Within DFT-r2SCAN, SrCu<sub>2</sub>GeP in I4mm (remark: metallic, and in good metals electrons carry most of the heat) is found to have a κ<sub>el</sub> at 300 K from the Wiedemann–Franz relation of 45 W/(m·K), a B/G of 1.49, a speed of sound (longitudinal) of 5.19 km s⁻¹, a shear sound velocity of 3.09 km s⁻¹, an average sound velocity of 3.42 km s⁻¹, a Debye temperature of 393 K and a κ<sub>L</sub>,min of 0.94 W/(m·K).
Ti<sub>4</sub>SnC<sub>3</sub> in P6<sub>3</sub>/mmc was studied in DFT-r2SCAN (remark: metallic, and in good metals electrons carry most of the heat), where its κ<sub>el</sub> at 300 K from the Wiedemann–Franz relation equals 35 W/(m·K), its B/G equals 1.35, its speed of sound (longitudinal) equals 8.00 km s⁻¹, its shear sound velocity equals 4.88 km s⁻¹, its average sound velocity equals 5.39 km s⁻¹, its Debye temperature equals 692 K and its κ<sub>L</sub>,min equals 1.8 W/(m·K).
Ho<sub>2</sub>CdGe<sub>2</sub> in P4/mbm was studied in DFT-r2SCAN (remark: metallic, and in good metals electrons carry most of the heat), where its κ<sub>el</sub> at 300 K from the Wiedemann–Franz relation equals 19 W/(m·K), its B/G equals 1.54, its speed of sound (longitudinal) equals 4.18 km s⁻¹, its shear sound velocity equals 2.46 km s⁻¹, its average sound velocity equals 2.73 km s⁻¹, its Debye temperature equals 291 K and its κ<sub>L</sub>,min equals 0.65 W/(m·K).
Hf<sub>2</sub>AsP in P6<sub>3</sub>/mmc was studied in DFT-r2SCAN (remark: metallic, and in good metals electrons carry most of the heat), where its κ<sub>el</sub> at 300 K from the Wiedemann–Franz relation equals 29 W/(m·K), its B/G equals 1.68, its speed of sound (longitudinal) equals 5.03 km s⁻¹, its shear sound velocity equals 2.90 km s⁻¹, its average sound velocity equals 3.22 km s⁻¹, its Debye temperature equals 361 K and its κ<sub>L</sub>,min equals 0.85 W/(m·K).
Within DFT-r2SCAN, FeIr<sub>4</sub> in I4/m (remark: metallic, and in good metals electrons carry most of the heat) is found to have an electronic contribution to the thermal conductivity (WF law, PBEsol, 300 K) of 26 W/(m·K), a B/G of 1.80, a speed of sound (longitudinal) of 5.31 km s⁻¹, a shear sound velocity of 3.00 km s⁻¹, an average sound velocity of 3.33 km s⁻¹, a Debye temperature of 413 K and a κ<sub>L</sub>,min of 1.1 W/(m·K).
ZrNbV<sub>2</sub>Ge<sub>2</sub> in P4mm was studied in DFT-r2SCAN (remark: metallic, and in good metals electrons carry most of the heat), where its electronic contribution to the thermal conductivity (WF law, PBEsol, 300 K) equals 29 W/(m·K), its B/G equals 2.13, its speed of sound (longitudinal) equals 5.85 km s⁻¹, its shear sound velocity equals 3.15 km s⁻¹, its average sound velocity equals 3.52 km s⁻¹, its Debye temperature equals 414 K and its κ<sub>L</sub>,min equals 1.1 W/(m·K).
Within r²SCAN+rVV10, La6As2P3Se in C2/m (remark: metallic, and in good metals electrons carry most of the heat) is found to have a Wiedemann–Franz estimate of the electron thermal conductivity in r2SCAN at 300 K of 26 W/(m·K), a B/G of 1.66, a speed of sound (longitudinal) of 4.94 km s⁻¹, a shear sound velocity of 2.86 km s⁻¹, an average sound velocity of 3.17 km s⁻¹, a Debye temperature of 310 K and a κ<sub>L</sub>,min of 0.64 W/(m·K).
Within DFT-r2SCAN, HfRh<sub>2</sub>Zn in Fm-3m (remark: metallic, and in good metals electrons carry most of the heat) is found to have a κ<sub>el</sub> at 300 K from the Wiedemann–Franz relation of 52 W/(m·K), a B/G of 2.42, a speed of sound (longitudinal) of 5.02 km s⁻¹, a shear sound velocity of 2.59 km s⁻¹, an average sound velocity of 2.90 km s⁻¹, a Debye temperature of 350 K and a κ<sub>L</sub>,min of 0.93 W/(m·K).
Within DFT-r2SCAN, Zr<sub>2</sub>Zn<sub>3</sub>Ga<sub>3</sub> in Pmmm (remark: metallic, and in good metals electrons carry most of the heat) is found to have a κ<sub>el</sub> at 300 K from the Wiedemann–Franz relation of 74 W/(m·K), a B/G of 1.44, a speed of sound (longitudinal) of 5.41 km s⁻¹, a shear sound velocity of 3.25 km s⁻¹, an average sound velocity of 3.60 km s⁻¹, a Debye temperature of 421 K and a κ<sub>L</sub>,min of 1.0 W/(m·K).
HfTe<sub>3</sub> (hafnium tritelluride) in P2<sub>1</sub>/m was studied in r²SCAN+rVV10 (remark: metallic, and in good metals electrons carry most of the heat), where its Wiedemann–Franz estimate of the electron thermal conductivity in r2SCAN at 300 K equals 6.1 W/(m·K), its B/G equals 1.79, its speed of sound (longitudinal) equals 2.74 km s⁻¹, its shear sound velocity equals 1.55 km s⁻¹, its average sound velocity equals 1.72 km s⁻¹, its Debye temperature equals 167 K and its κ<sub>L</sub>,min equals 0.34 W/(m·K).
SrPdSb in P-6m2 was studied in r²SCAN+rVV10 (remark: metallic, and in good metals electrons carry most of the heat), where its Wiedemann–Franz estimate of the electron thermal conductivity in r2SCAN at 300 K equals 35 W/(m·K), its B/G equals 2.41, its speed of sound (longitudinal) equals 3.81 km s⁻¹, its shear sound velocity equals 1.97 km s⁻¹, its average sound velocity equals 2.20 km s⁻¹, its Debye temperature equals 219 K and its κ<sub>L</sub>,min equals 0.48 W/(m·K).
Within DFT-r2SCAN, Ti<sub>2</sub>Al in Cmcm (remark: metallic, and in good metals electrons carry most of the heat) is found to have a κ<sub>el</sub> at 300 K from the Wiedemann–Franz relation of 12 W/(m·K), a B/G of 1.60, a speed of sound (longitudinal) of 7.02 km s⁻¹, a shear sound velocity of 4.10 km s⁻¹, an average sound velocity of 4.55 km s⁻¹, a Debye temperature of 530 K and a κ<sub>L</sub>,min of 1.3 W/(m·K).
Within DFT-r2SCAN, Y<sub>4</sub>PdGa<sub>12</sub> in Im-3m (remark: metallic, and in good metals electrons carry most of the heat) is found to have a κ<sub>el</sub> at 300 K from the Wiedemann–Franz relation of 27 W/(m·K), a B/G of 1.47, a speed of sound (longitudinal) of 4.91 km s⁻¹, a shear sound velocity of 2.93 km s⁻¹, an average sound velocity of 3.25 km s⁻¹, a Debye temperature of 365 K and a κ<sub>L</sub>,min of 0.85 W/(m·K).
Within DFT-r2SCAN, ScTiSnN in P-3m1 (remark: metallic, and in good metals electrons carry most of the heat) is found to have a κ<sub>el</sub> at 300 K from the Wiedemann–Franz relation of 31 W/(m·K), a B/G of 1.53, a speed of sound (longitudinal) of 6.42 km s⁻¹, a shear sound velocity of 3.79 km s⁻¹, an average sound velocity of 4.20 km s⁻¹, a Debye temperature of 500 K and a κ<sub>L</sub>,min of 1.2 W/(m·K).
TaWMo4 in Cmmm was studied in DFT-r2SCAN (remark: metallic, and in good metals electrons carry most of the heat), where its κ<sub>el</sub> at 300 K from the Wiedemann–Franz relation equals 120 W/(m·K), its B/G equals 2.21, its speed of sound (longitudinal) equals 5.80 km s⁻¹, its shear sound velocity equals 3.08 km s⁻¹, its average sound velocity equals 3.44 km s⁻¹, its Debye temperature equals 407 K and its κ<sub>L</sub>,min equals 1.0 W/(m·K).
Within DFT-r2SCAN, Ta3Sn in Pm-3n (remark: metallic, and in good metals electrons carry most of the heat) is found to have a κ<sub>el</sub> at 300 K from the Wiedemann–Franz relation of 4.9 W/(m·K), a B/G of 5.08, a speed of sound (longitudinal) of 4.03 km s⁻¹, a shear sound velocity of 1.59 km s⁻¹, an average sound velocity of 1.80 km s⁻¹, a Debye temperature of 203 K and a κ<sub>L</sub>,min of 0.57 W/(m·K).
Ca<sub>2</sub>Cu<sub>3</sub>AlGe<sub>4</sub> in P-4m2 was studied in DFT-r2SCAN (remark: metallic, and in good metals electrons carry most of the heat), where its κ<sub>el</sub> at 300 K from the Wiedemann–Franz relation equals 56 W/(m·K), its B/G equals 1.82, its speed of sound (longitudinal) equals 5.17 km s⁻¹, its shear sound velocity equals 2.91 km s⁻¹, its average sound velocity equals 3.24 km s⁻¹, its Debye temperature equals 370 K and its κ<sub>L</sub>,min equals 0.90 W/(m·K).
NiIrSi in F-43m was studied in DFT-r2SCAN (remark: metallic, and in good metals electrons carry most of the heat), where its κ<sub>el</sub> at 300 K from the Wiedemann–Franz relation equals 170 W/(m·K), its B/G equals 2.66, its speed of sound (longitudinal) equals 5.52 km s⁻¹, its shear sound velocity equals 2.76 km s⁻¹, its average sound velocity equals 3.10 km s⁻¹, its Debye temperature equals 388 K and its κ<sub>L</sub>,min equals 1.1 W/(m·K).
CuGeAsTe in R3m was studied in r²SCAN+rVV10 (remark: metallic, and in good metals electrons carry most of the heat), where its Wiedemann–Franz estimate of the electron thermal conductivity in r2SCAN at 300 K equals 15 W/(m·K), its B/G equals 3.09, its speed of sound (longitudinal) equals 4.03 km s⁻¹, its shear sound velocity equals 1.91 km s⁻¹, its average sound velocity equals 2.15 km s⁻¹, its Debye temperature equals 222 K and its κ<sub>L</sub>,min equals 0.52 W/(m·K).
Ca<sub>3</sub>InO in Pm-3m was studied in DFT-r2SCAN (remark: metallic, and in good metals electrons carry most of the heat), where its κ<sub>el</sub> at 300 K from the Wiedemann–Franz relation equals 20 W/(m·K), its B/G equals 1.78, its speed of sound (longitudinal) equals 5.11 km s⁻¹, its shear sound velocity equals 2.89 km s⁻¹, its average sound velocity equals 3.22 km s⁻¹, its Debye temperature equals 337 K and its κ<sub>L</sub>,min equals 0.75 W/(m·K).
CaAgIn<sub>5</sub> in P4/mmm was studied in DFT-r2SCAN (remark: metallic, and in good metals electrons carry most of the heat), where its κ<sub>el</sub> at 300 K from the Wiedemann–Franz relation equals 40 W/(m·K), its B/G equals 3.03, its speed of sound (longitudinal) equals 3.19 km s⁻¹, its shear sound velocity equals 1.53 km s⁻¹, its average sound velocity equals 1.72 km s⁻¹, its Debye temperature equals 175 K and its κ<sub>L</sub>,min equals 0.41 W/(m·K).
La<sub>2</sub>NiGa<sub>10</sub> in I4/mmm was studied in DFT-r2SCAN (remark: metallic, and in good metals electrons carry most of the heat), where its κ<sub>el</sub> at 300 K from the Wiedemann–Franz relation equals 25 W/(m·K), its B/G equals 1.84, its speed of sound (longitudinal) equals 4.48 km s⁻¹, its shear sound velocity equals 2.52 km s⁻¹, its average sound velocity equals 2.80 km s⁻¹, its Debye temperature equals 313 K and its κ<sub>L</sub>,min equals 0.75 W/(m·K).
La<sub>2</sub>RhIrB<sub>2</sub>N<sub>2</sub> in P-4m2 was studied in DFT-r2SCAN (remark: metallic, and in good metals electrons carry most of the heat), where its κ<sub>el</sub> at 300 K from the Wiedemann–Franz relation equals 38 W/(m·K), its B/G equals 2.37, its speed of sound (longitudinal) equals 5.60 km s⁻¹, its shear sound velocity equals 2.91 km s⁻¹, its average sound velocity equals 3.26 km s⁻¹, its Debye temperature equals 401 K and its κ<sub>L</sub>,min equals 1.1 W/(m·K).
Mg3CuAl3Si2 in P-62m was studied in DFT-r2SCAN (remark: metallic, and in good metals electrons carry most of the heat), where its κ<sub>el</sub> at 300 K from the Wiedemann–Franz relation equals 37 W/(m·K), its B/G equals 1.57, its speed of sound (longitudinal) equals 7.14 km s⁻¹, its shear sound velocity equals 4.19 km s⁻¹, its average sound velocity equals 4.64 km s⁻¹, its Debye temperature equals 540 K and its κ<sub>L</sub>,min equals 1.3 W/(m·K).
LaRu in P6<sub>3</sub>/mmc was studied in DFT-r2SCAN (remark: metallic, and in good metals electrons carry most of the heat), where its κ<sub>el</sub> at 300 K from the Wiedemann–Franz relation equals 54 W/(m·K), its B/G equals 3.87, its speed of sound (longitudinal) equals 3.92 km s⁻¹, its shear sound velocity equals 1.72 km s⁻¹, its average sound velocity equals 1.94 km s⁻¹, its Debye temperature equals 196 K and its κ<sub>L</sub>,min equals 0.47 W/(m·K).
Mo2AlC MAX phase in P63/mmc was studied in DFT-r2SCAN (remark: metallic, and in good metals electrons carry most of the heat), where its κ<sub>el</sub> at 300 K from the Wiedemann–Franz relation equals 46 W/(m·K), its B/G equals 1.61, its speed of sound (longitudinal) equals 7.25 km s⁻¹, its shear sound velocity equals 4.22 km s⁻¹, its average sound velocity equals 4.68 km s⁻¹, its Debye temperature equals 590 K and its κ<sub>L</sub>,min equals 1.6 W/(m·K).
Within DFT-r2SCAN, CuAs in P6<sub>3</sub>/mmc (remark: metallic, and in good metals electrons carry most of the heat) is found to have a κ<sub>el</sub> at 300 K from the Wiedemann–Franz relation of 44 W/(m·K), a B/G of 3.83, a speed of sound (longitudinal) of 4.59 km s⁻¹, a shear sound velocity of 2.02 km s⁻¹, an average sound velocity of 2.28 km s⁻¹, a Debye temperature of 270 K and a κ<sub>L</sub>,min of 0.76 W/(m·K).
Within DFT-r2SCAN, Sc<sub>5</sub>SiS<sub>4</sub> in I4/m (remark: metallic, and in good metals electrons carry most of the heat) is found to have a κ<sub>el</sub> at 300 K from the Wiedemann–Franz relation of 33 W/(m·K), a B/G of 1.54, a speed of sound (longitudinal) of 7.26 km s⁻¹, a shear sound velocity of 4.28 km s⁻¹, an average sound velocity of 4.74 km s⁻¹, a Debye temperature of 536 K and a κ<sub>L</sub>,min of 1.3 W/(m·K).
Within DFT-r2SCAN, CoZnSb in F-43m (remark: metallic, and in good metals electrons carry most of the heat) is found to have a κ<sub>el</sub> at 300 K from the Wiedemann–Franz relation of 55 W/(m·K), a B/G of 2.77, a speed of sound (longitudinal) of 4.68 km s⁻¹, a shear sound velocity of 2.31 km s⁻¹, an average sound velocity of 2.59 km s⁻¹, a Debye temperature of 303 K and a κ<sub>L</sub>,min of 0.79 W/(m·K).
Within DFT-r2SCAN, LaMgPd<sub>2</sub>P<sub>2</sub> in P-3m1 (remark: metallic, and in good metals electrons carry most of the heat) is found to have a κ<sub>el</sub> at 300 K from the Wiedemann–Franz relation of 15 W/(m·K), a B/G of 3.23, a speed of sound (longitudinal) of 4.53 km s⁻¹, a shear sound velocity of 2.12 km s⁻¹, an average sound velocity of 2.39 km s⁻¹, a Debye temperature of 269 K and a κ<sub>L</sub>,min of 0.70 W/(m·K).
MgAu<sub>2</sub>ZnAl in P3m1 was studied in DFT-r2SCAN (remark: metallic, and in good metals electrons carry most of the heat), where its κ<sub>el</sub> at 300 K from the Wiedemann–Franz relation equals 89 W/(m·K), its B/G equals 2.47, its speed of sound (longitudinal) equals 4.04 km s⁻¹, its shear sound velocity equals 2.07 km s⁻¹, its average sound velocity equals 2.32 km s⁻¹, its Debye temperature equals 264 K and its κ<sub>L</sub>,min equals 0.66 W/(m·K).
Within DFT-r2SCAN, DyAu2Si2 in I4/mmm (remark: metallic, and in good metals electrons carry most of the heat) is found to have a κ<sub>el</sub> at 300 K from the Wiedemann–Franz relation of 40 W/(m·K), a B/G of 2.64, a speed of sound (longitudinal) of 4.18 km s⁻¹, a shear sound velocity of 2.09 km s⁻¹, an average sound velocity of 2.35 km s⁻¹, a Debye temperature of 266 K and a κ<sub>L</sub>,min of 0.67 W/(m·K).